Calculated properties

crystal & symmetry & case & functional & remark & result \\
\hline
amorphous indium gallium oxide with an atomic In:Ga ratio of 3:1 & - & In atom (bonded to 4 O; to 5 O without the defect; 2.61 Å from the defect) at an O vacancy (charge 0; the missing O was bonded to 2 In and 1 Ga; nearest metals Ga at 1.6 Å, In at 2.2 Å, In at 2.6 Å, Ga at 3.0 Å and In at 3.6 Å) & LAK on r²SCAN geometries & such values missed their lab check, which had only other elements; a learned potential made the glass & quadrupole coupling C_Q of ¹¹⁵In -319 MHz \\
Al & Fm-3m & Ti-Ti pair (Ti on Al's site), 108-site supercell, 4.96 Å apart, on lattice sites 4.88 Å apart, sharing 2 host neighbours & r2SCAN & - & change in the relaxation volume on pairing 0.2 Å³; largest displacement of a host atom 0.04 Å; Bader charge of Ti 0.91 e; shortest Ti-Al distance 2.79 Å; displacement of Ti off the lattice site 0.04 Å \\
ZnO & P63mc & Co on Zn's site at the I2 stacking fault on (0001), charge 0 & HSE06 on r²SCAN geometries & not checked against measurements & segregation energy (on the site nearest the fault plane, negative if bound) -0.005 eV \\
SiCl* → Cl* + Si* on the Si-terminated (110) surface of Mo$_3$Si & - & - & RPBE//rev-vdW-DF2 & not checked against measurements & reaction energy (each species adsorbed separately) 0.12 eV \\
a-Si$_3$N$_4$ with 4.3 NH$_2$/nm² and 4.3 NH/nm² & - & reaction [C5H7O2]* + TiCl4 → Cl* + [C5H7O2]TiCl3 at a full inhibitor layer of acetylacetone (enol) (bound by Hacac + NH2* → C5H7O2* + NH3; 3.4 per nm²), 1.16 nm² of surface per supercell & HSE06-D3(BJ)//r²SCAN+rVV10 & not checked against measurements; a higher saddle may lie on the way; its edge-sharing tetrahedra may be unusually reactive; one patch of a glass that a learned potential made; the slab has a lower form & transition-state energy (relative to the separated reactants) 2.38 eV; activation barrier (from the adsorbed state) 3.46 eV \\
reaction Ti(N(CH3)2)Cl2* → Ti(N(CH3)2)Cl* + Cl* on Si-terminated C54-TiSi2(111) & - & - & harmonic transition-state theory on optB88-vdW//rev-vdW-DF2 & the same calculation in rev-vdW-DF2 missed its lab check on barriers & log10 of the forward rate constant in s⁻¹ (200 °C) 7.1; log10 of the forward rate constant in s⁻¹ (300 °C) 8.0; log10 of the forward rate constant in s⁻¹ (400 °C) 8.6; log10 of the backward rate constant in s⁻¹ (300 °C, per site at unit coverages) 11.1 \\
gas-phase dissociative electron attachment e⁻ + Ti(iPr)Cl3 → TiCl3 + iPr⁻ & - & - & r²SCAN-D4//ωB97X-D3(BJ) & not checked against measurements & thermochemical threshold energy at 0 K 2.47 eV \\
V_O defect in the interface region of a-HfO$_2$ on a-In$_2$O$_3$ & - & at a depth of 1.0 Å in amorphous HfO$_2$ from interface 1 & HISS & one site in one model; shallow levels aren't counted; a lower structure may be missing & stable charge across the gap of amorphous In2O3 2 e \\
adsorbate-free Rh(111) surface & - & ordered monolayer of the thiol C18H38S (R-SH → RS* + ½ H2, R = octadecyl), 4.6 molecules/nm², 2 per cell & optB88-vdW on rev-vdW-DF2 geometries & this kind of calculation missed its lab check; such changes were mostly too negative; noisy by about 0.05 eV & change in work function on coating -1.67 eV \\
the reaction Ru(C2H5)Cl(CO)3* → Ru(C2H4)Cl(CO)3* + H* on Al-terminated RuAl(100) & - & - & RPBE//rev-vdW-DF2 & this method puts whole depositions too far uphill & reaction energy (each species adsorbed separately) 0.58 eV \\
a-InGaZnO (In:Ga:Zn = 2:3:1) & - & O atom (neighbours Ga at 1.87 Å (which has 4 O), In at 2.10 Å (4 O), In at 2.25 Å (6 O); 3.1 Å from the defect) at an O vacancy holding one H (charge 0; as H on metal; the missing O was bonded to 2 In, 1 Ga and 1 Zn; nearest metals In at 1.9 Å, In at 2.0 Å, In at 2.6 Å, In at 2.8 Å and Ga at 3.4 Å) & LAK on r²SCAN geometries & not checked against measurements; a learned potential made the glass; this form is never the stable one in HSE06 & isotropic ¹⁷O hyperfine coupling -76.0 MHz; principal ¹⁷O hyperfine value (smallest in size) -60.0 MHz; principal ¹⁷O hyperfine value (middle in size) -60.0 MHz; principal ¹⁷O hyperfine value (largest in size) -108 MHz \\
amorphous SiO$_2$ bearing 4.1 OH per nm², with adsorbed CF$_4$ & - & not dissociated, surface concentration 0.69E14 cm-2 & r²SCAN+rVV10 & one small patch, and a learned potential made the glass; the surface is metastable, as it has a lower form & net Bader charge on the adsorbate -0.02 e; vacuum level shift on adsorption -0.02 eV \\
the gas-phase dissociative electron attachment e⁻ + MgCp(NHMe) → Mg(NHMe)⁻ + Cp & - & - & r²SCAN-D4//ωB97X-D3(BJ) & not checked against measurements & thermochemical threshold energy at 0 K 2.44 eV \\
In replacing one Sn atom in isolated 1L puckered SnS & - & - & HSE06 & a lower bound, as the guest's own compounds aren't counted; not checked against measurements & formation energy when neutral (Sn-rich, with In from solid In) 0.46 eV; formation energy when neutral (S-rich, with In from solid In) -0.36 eV \\
Mo(110) (clean surface) & - & reaction CH3S* → CH3* + S* at a full inhibitor layer of methanethiol (bound by MeSH → CH3S* + ½ H2; 7.8 per nm²), 1.54 nm² of surface per supercell & transition-state theory on r²SCAN+rVV10 & this method missed its lab check on layers' densities and losses & Arrhenius activation energy of the forward reaction (250 °C) 0.68 eV; log10 of the prefactor of the forward reaction in s⁻¹ (250 °C) 13.1; log10 of the rate constant of the forward reaction in s⁻¹ (250 °C) 6.5; log10 of the forward rate per site in s⁻¹, ignoring the reverse reaction (250 °C) 6.5 \\
amorphous Ga2O3 & - & Ga atom (with a share of the trapped electrons; neighbours O at 1.90, 1.93, 2.08 and 2.19 Å; nearest metal Ga at 2.42 Å; 1.79 Å from the defect) at an O vacancy (charge 0; the missing O was bonded to 3 Ga; nearest metals Ga at 1.3 Å, Ga at 1.8 Å, Ga at 1.9 Å, Ga at 3.2 Å and Ga at 3.4 Å) & r2SCAN & such values missed their lab check; a learned potential made the glass; includes a lasting rearrangement of the glass; the sign means little, as η is near 1 & quadrupole coupling C_Q of ⁷¹Ga -15.6 MHz; field-gradient asymmetry η 0.93 \\
Si–O bond scission in Si(OH)$_3$-OSiH$_3$, a molecular model of SiO$_2$, via acidic hydrolysis with H$_3$O⁺ in water & - & explicit solvation by 3 further H2O, 1 mol dm⁻³ etchant, by an associative mechanism & r²SCAN-D4/SMD//B3LYP-D4 & this method missed its lab check; probably too high, as the hydronium must stay beside the bond & Gibbs energy barrier at 25 °C (largest rise from the reactants or any minimum reached first) 81.3 kJ/mol; log10 of the Eyring rate per bond in s⁻¹ (25 °C, 1 mol/L of etchant) -1.5 \\
gas-phase dissociative ionization e⁻ + MeSO3H → CH3SO3 + H⁺ + 2 e⁻ & - & parent molecule: methanesulfonic acid & B2GP-PLYP-D3(BJ)//ωB97X-D3(BJ) & not checked against measurements & thermochemical threshold energy at 0 K 18.11 eV \\
reaction Al(CH3CH(CH2)CH3)3* → Al(CH3CH(CH2)CH3)2* + CH3CH(CH2)CH3* on Al/Ni-terminated NiAl(110) precovered with 3.0 (Cp) per nm² & - & slab area 1.64 × 10⁻¹⁴ cm² per cell & rev-vdW-DF2 & this method missed its lab check on clean surfaces' barriers; the barrier may be too high, as the path starts above the reactants' lowest state; the saddle has no imaginary mode on a rigid slab; it binds differently on the clean surface & energy of the transition state less that on the clean surface, both relative to the gas 1.91 eV \\
Ru(0001) surface with a 1/4 ML p(2×2) oxygen adlayer in hcp hollow sites & - & C atom (in C8H13Pt; bonded to H, 2 C and Pt; one of 4 alike) of the adsorbed product of the step Pt(MeCp)Me3 → Pt(MeCp)Me2* + Me*, adsorbate coverage of 0.99 per nm² & PBEsol ΔSCF on r²SCAN+rVV10 geometries & not checked against measurements; the product may have lower forms & core-level C 1s binding-energy shift (relative to C bonded to H, 2 C and Pt in gaseous Pt(MeCp)Me3, 1.43, 1.43 and 2.33 Å from its heavy neighbours, after adding the adsorbate-free surface's work function) -0.28 eV \\
wurtzite AlN with In on 16.7% of the cation sites, with the dopants filling adjacent basal planes in turn & - & stress-free, Al40In8N48 cell & r2SCAN & - & longitudinal sound speed along c at open circuit 9.68 km/s \\
CCCHCHCC* dissociation to CCCHCCC* + H* on the IrAl(110) surface exposing both Al and Ir & - & - & r²SCAN+rVV10//rev-vdW-DF2 & not checked against measurements & reaction energy (each species adsorbed separately) 1.01 eV \\
isolated slab with 6 metal-atom layers built from bulk ferroelectric Pca21 ZrO$_2$ in the (001) orientation & - & polar axis ∥ c, NH$_3$ coverage of 1 per 27 Å² cell on each face, face signs from as-cut P & r²SCAN+rVV10 & not checked against measurements; the film left that phase as it relaxed, and what it became depends on the search & excess energy per surface area (mean of both faces, relative to the crystal and free NH3 at 0 K) 1.049 J/m²; energy relative to the bulk monoclinic (P21/c) phase and free NH3 at 0 K 326.2 meV per cation \\
gas-phase reaction V(iPr)4 → V(iPr)3 + iPr & - & - & r²SCAN-D4//PBE0-D3(BJ) & - & bond dissociation enthalpy at 298 K 182.9 kJ/mol \\
an O vacancy in amorphous In-Ga-Zn oxide (In:Ga:Zn = 1:4:1) & - & mean over sites, Fermi level at the conduction band minimum, against ½O2 & DD-PBE0 & a learned potential made the glass; not checked against measurements & formation energy (charge +2) 5.09 eV \\
gas-phase dissociation GaBr3(SMe2)⁻ (in loosely held pieces) → GaBr2(SMe2) + Br⁻ & - & - & ωB97M-V//ωB97X-D3(BJ) & not checked against measurements & dissociation energy at 0 K 1.66 eV \\
transfer of one iodine atom from SiI$_3$* to the surface, leaving SiI$_2$*, on O-modified CoSi(100) (Co/Si-terminated, 7.7 preadsorbed O/nm²) & - & slab area 1.17 × 10⁻¹⁴ cm² per cell & rev-vdW-DF2 & this method missed its lab check on clean surfaces' barriers; the surface itself rearranges; the layer rearranges into a lower form than its reference; the layer rearranges into a higher form than its reference, and a lower one may exist; the layer has a lower arrangement that the search missed; the saddle has no imaginary mode on a rigid slab & reverse activation barrier from the separately adsorbed products 0.81 eV \\
GaP & F$\bar{4}$3m, no. 216 & 1/2[1$\bar{1}$0](111) slip, shuffle set, normal strain of +3% (positive = tensile), energies as enthalpies at that constant normal stress & r2SCAN & not checked against measurements & unstable stacking fault energy (also relaxed sideways) 1462 mJ/m²; fraction of the slip at the energy's maximum (also relaxed sideways) 0.5 \\
gaseous IrHCl4 & - & - & PBE0-D3(BJ)//ωB97X-D3(BJ) & the singlet is spin-contaminated, so the true gap may be twice this; strong spin-orbit coupling is left out & energy of the singlet relative to the triplet 17.7 kJ/mol \\
amorphous InGaZnO$_4$ & - & O atom (bonded to 1 In, 1 Ga and 2 Zn; 3.92 Å from the defect) at an O vacancy holding one H (charge +1; as H on metal; the missing O was bonded to 1 In, 2 Ga and 1 Zn; nearest metals Zn at 2.0 Å, Ga at 2.2 Å, In at 2.3 Å, Zn at 3.3 Å and Ga at 3.4 Å) & LAK on r²SCAN geometries & such values missed their lab check; a learned potential made the glass; includes a lasting rearrangement of the glass & quadrupole coupling C_Q of ¹⁷O 1.91 MHz \\
diamond cubic Si & Fd-3m & Sn on Si's site next to a vacancy of Si, charge +1, spin 1/2, about C2h symmetry & PBEsol on HSE06 geometries & sensitive to the k-mesh & net spin on all the Si atoms 0.99 electrons; net spin on all the Sn atoms 0.01 electrons \\
clean tungsten (110) surface & - & reaction Cl* + H* → HCl (ligand's removal by adsorbed hydrogen; following HCl → Cl* + H*), slab model with a 1.13 nm² lateral cell & rev-vdW-DF2//r²SCAN+rVV10 & not checked against measurements & activation barrier 2.36 eV; reverse barrier (from the adsorbed products) 0.01 eV; overall barrier (largest rise from any state to a later one, desorption included) 2.69 eV \\